crystal & space group & case & method & result \\
\hline
tantalum tungsten silicide Ta3WSi2 & Fmm2 & - & hybrid DFT (HSE06) & density of states within about 0.2 eV of the Fermi energy 0.511 states/eV per atom \\
tungsten vanadium nitride WVN & P2/m & - & HISS & density of states within about 0.2 eV of the Fermi energy 0.325 states/eV per atom \\
intermetallic Sc2Co3Ga & R-3m & at 10 GPa & DFT-LDA & density of states within about 0.2 eV of the Fermi energy 1.049 states/eV per atom \\
CGe2Sn & R3m & (0001) plane strained biaxially by -2% & DFT (r2SCAN) & density of states within about 0.2 eV of the Fermi energy 0.052 states/eV per atom; strain energy per atom 11.48 meV atom⁻¹; mean in-plane stress σ∥ (positive = tensile) -4.926 GPa \\
C3Ge5 & Cm & (001) plane strained biaxially by -1% & v2-sregTM & density of states within about 0.2 eV of the Fermi energy 0.116 states/eV per atom \\
NbW3Ru2C3 & P3m1 & - & DFT-LDA & density of states within about 0.2 eV of the Fermi energy 0.640 states/eV per atom \\
Cd4SSe4Sn & R3m & - & BEEF-vdW & density of states within about 0.2 eV of the Fermi energy 0.111 states/eV per atom \\
WV3N4 & P3m1 & - & DFT (PBEsol) & density of states within about 0.2 eV of the Fermi energy 0.614 states/eV per atom; isotropic shear modulus μ (Hill approximation) 61.49 GPa; Young's modulus E in the Hill approximation 171.4 GPa; second-order elastic constant C11 339.4 GPa; second-order elastic constant C12 183.9 GPa; second-order elastic constant C13 228.8 GPa \\
Ti4MoWC4 & Pm & +1.5% biaxial strain in the (001) plane, other dimensions held & DFT (PBEsol) & density of states within about 0.2 eV of the Fermi energy 0.422 states/eV per atom; strain energy per atom 8.720 meV atom⁻¹; mean in-plane stress σ∥ (positive = tensile) 7.799 GPa \\
intermetallic Sc2Pd2LiAu & Amm2 & - & DFT (r2SCAN) & density of states within about 0.2 eV of the Fermi energy 0.623 states/eV per atom \\
intermetallic MgTa2Zr & P4mm & - & LAK & density of states within about 0.2 eV of the Fermi energy 0.923 states/eV per atom \\
intermetallic TaVGa & Imma & (100) plane strained biaxially by +0.5% & DFT (PBEsol) & density of states within about 0.2 eV of the Fermi energy 0.743 states/eV per atom; strain energy per atom 0.728 meV atom⁻¹; mean in-plane stress σ∥ (positive = tensile) 1.650 GPa \\